Within ωB97M-V//ωB97X-D3(BJ), the gas-phase dissociation Fe(iPr-amd) → Fe + iPr-amd (iPr-amd: N,N'-diisopropylacetamidinato) (remark: not checked against measurements; a ground state's spin is unsure) is found to have a bond dissociation energy at 0 K of 2.63 eV.
The reaction Ru(dmbd)(CO)3 → C9H9O3Ru* + H* (by C-H scission; Ru(dmbd)(CO)3 = tricarbonyl(2,3-dimethylbutadiene)ruthenium) at a full inhibitor layer of acetic acid (bound by AcOH → C2H3O2* + ½ H2; 7.6 per nm²), less one molecule per cell, on clean Ru(0001) (supercell area of 1.57 nm²) was studied in r²SCAN+rVV10 (remark: not checked against measurements), where its transition-state energy (relative to the separated reactants) equals 1.53 eV, its activation barrier (from the adsorbed state) equals 2.06 eV and its shift of the transition-state energy by the inhibitor (inhibited less uninhibited surface, each at its best site) equals 5.38 eV.
the reaction EtCpH* → (EtCp)* + H* on Ru/Si-terminated CsCl-type RuSi(110) (EtCpH: 1-ethylcyclopentadiene) was studied in rev-vdW-DF2 (remark: this method missed its lab check), where its activation barrier from the adsorbed reactant equals 0.88 eV and its energy of the transition state relative to the gas-phase reactant equals -0.57 eV.
An O atom (neighbours Zn at 1.89 Å (which has 4 O), Zn at 1.94 Å (4 O), In at 2.08 Å (5 O)) in In-Ga-Zn oxide (amorphous, 2:1:2 metal atomic ratio) (quenched structure 1, no defects, broadening of 1 eV, energy axis shifted so the ZnO peak matches experiment) was studied in LAK with a full core hole on r²SCAN geometries (remark: not checked against measurements; a learned potential made the glass), where its peak cross-section of the O K-edge absorption (1st of 3 peaks) equals 0.85 Mb, its peak cross-section of the O K-edge absorption (2nd of 3 peaks) equals 0.87 Mb and its peak cross-section of the O K-edge absorption (3rd of 3 peaks) equals 0.42 Mb.
An N atom (bonded to 5 Mo of the surface) of reacted NF3 (split into N (on Mo) and 3 × F (on Mo)) on Mo(110)-(2×1)-O (θ = 1/2, 3-fold hollow sites) (coverage = 0.89/nm2) was studied in RPBE ΔSCF on r²SCAN+rVV10 geometries (remark: not checked against measurements; other products may be lower), where its core-level N 1s binding-energy shift (relative to N bonded to 3 F in gaseous NF3, after adding the adsorbate-free surface's work function) equals -11.55 eV.
The reaction [C4H9S]* + MoOCl4 → Cl* + [C4H9S]MoOCl3 at a full inhibitor layer of butanethiol (bound by BuSH → C4H9S* + ½ H2; 5.6 per nm²) on clean TiN(100) surface (supercell area of 1.78 nm²) was studied in optB88-vdW//r²SCAN+rVV10 (remark: not checked against measurements; from a constrained structure, not a true saddle; the products lie above the transition state; the reference layer relaxed to a lower form; the top may be a constrained point on the way into the layer), where its transition-state energy (relative to the separated reactants) equals 0.88 eV.
An ordered monolayer of the thiol C11H24S (R-SH → RS* + H*, R = undecyl, H* on a surface anion) on bare α-Al2O3(0001) (5.11 molecules per nm², 1 per cell) was studied in BEEF-vdW on rev-vdW-DF2 geometries (remark: not checked against measurements), where its reaction energy per molecule (from the uncoated surface and the gas, negative if favourable) equals -1.85 eV.
Ru on Ta's site in amorphous Ta50N32O18 (mean over sites) was studied in RPBE on r²SCAN geometries (remark: not checked against measurements; a learned potential made the glass; the electronic state varies in some hops; some hops differ from the host atom's; sites were chosen for an easy hop of the host's atom), where its activation energy of the vacancy hop relative to Ta's own (barrier difference less binding) equals 0.71 eV.
aqueous-phase Si–C scission by HF in the Si(OH)3-CH2SiH3 cluster model of SiC or SiCO (2 additional explicit water molecules, 1 M etchant, dissociative pathway) was studied in ωB97M-V/C-PCM//B3LYP-D4 (remark: this method missed its lab check), where its Gibbs energy of the reactant complex relative to the separated reactants (25 °C) equals 24.6 kJ/mol, its Gibbs energy of the first transition state relative to the separated reactants (Si-C breaks and 2 H transfers, 25 °C) equals 164.3 kJ/mol, its Gibbs energy of the intermediate relative to the separated reactants (with the bond broken and nothing in its place, 25 °C) equals 127.1 kJ/mol, its Gibbs energy of the second transition state relative to the separated reactants (Si-F forms and 2 H transfers, 25 °C) equals 148.8 kJ/mol and its Gibbs energy of the product complex relative to the separated reactants (25 °C) equals -82.9 kJ/mol.
Within r²SCAN-D4//rev-vdW-DF2, solid Zr(C5Me5)(C7H15N2)(Me)2 (C7H15N2 has SMILES CCN=C[N-]C(C)(C)C) (molecular crystal in P21/c with Z = 4 in the primitive cell, ordered approximant of a disordered structure) (remark: the same calculation in rev-vdW-DF2 missed its lab check on differences between like compounds) is found to have a static sublimation energy (no vibrations) of 114.8 kJ/mol, a sublimation enthalpy at 298 K (estimated as the static energy minus 2RT) of 109.8 kJ/mol and a D4 dispersion part of the static sublimation energy of 77.6 kJ/mol.
Within ωB97M(2)//PBE0-D3(BJ), the gas-phase reaction BiH2 → BiH + H (remark: not checked against measurements; spin-orbit coupling is treated only roughly) is found to have a bond dissociation enthalpy at 298 K of 204.0 kJ/mol.
An O atom (neighbours In at 2.05 Å (which has 4 O), Zn at 2.10 Å (5 O), In at 2.24 Å (6 O), In at 2.29 Å (6 O)) in In-Ga-Zn oxide (amorphous, 2:1:1 metal atomic ratio) (quenched structure 3, no defects, broadening of 1 eV, energy axis shifted so the ZnO peak matches experiment) was studied in LAK with a full core hole on r²SCAN geometries (remark: not checked against measurements; a learned potential made the glass), where its peak cross-section of the O K-edge absorption (1st of 3 peaks) equals 0.99 Mb, its peak cross-section of the O K-edge absorption (2nd of 3 peaks) equals 0.70 Mb and its peak cross-section of the O K-edge absorption (3rd of 3 peaks) equals 0.65 Mb.